| crystal | symmetry | system | functional | remark | result |
|---|---|---|---|---|---|
| In<sub>7</sub>N<sub>3</sub>Sb<sub>2</sub>As<sub>2</sub> | P1 | - | PET-MAD-S 1.6 (machine-learned potential) | - | ΔH<sub>f</sub> -0.06 eV per atom |
| PdCoNi2Ge2 | P-6m2 | - | RPA@r2SCAN | - | ΔH<sub>f</sub> -0.14 eV per atom |
| La<sub>2</sub>LuAg | I4/mmm | - | MACE-MPA-0 (machine-learned potential) | - | volume per atom 30.2 Å^3/atom |
| Co<sub>3</sub>Cu | P6<sub>3</sub>/mmc | - | AM05 | - | DOS within ~0.2 eV of E<sub>F</sub> 0.969 states/eV per atom; spin polarisation of the electronic states near the Fermi level -67.61 %; largest local magnetic moment (spin contribution) 1.731 μ_B |
| ScHfAu4Si2 | Amm2 | -2.4% biaxial strain in the (001) plane | DFT (PBEsol) | - | DOS within ~0.2 eV of E<sub>F</sub> 0.283 states/eV per atom; strain energy 16.46 meV atom⁻¹; mean in-plane normal stress in the tension-positive convention -6.459 GPa |
| rhombohedral sulphur | - | +0.75% biaxial strain in the (0001) plane | DFT (r2SCAN) | doubtful | m<sub>e</sub>* 1.31 m_0 |
| C<sub>9</sub>H<sub>5</sub>N | P-1 | at 3 GPa | r2SCAN+D4 | doubtful | direction-averaged hole mass m<sub>h</sub> (harmonic mean) 2.543 m_0 |
| Na6HgSn2 | C2/m | - | DFT (PBEsol) | - | ΔH<sub>f</sub> -0.21 eV per atom |
| Ag2 Be1 Se4 V1 | I-4, no. 82 | - | hybrid DFT (HSE06) | - | magnetization M 0.12 Bohr magnetons per atom |
| Cd<sub>4</sub>S<sub>2</sub>SeTe | P-4m2 | - | Stillinger-Weber (force field) | - | volume per atom 27.6 Å^3/atom |
| In<sub>2</sub>AlN<sub>3</sub> | Cm | - | DFT (PBEsol) | - | calculated lowest direct bandgap 0.537 eV |
| BiSbTe<sub>3</sub> | - | nanosheet | DFT (PBEsol) | - | direction-averaged hole mass m<sub>h</sub> (harmonic mean) 0.462 m_0 |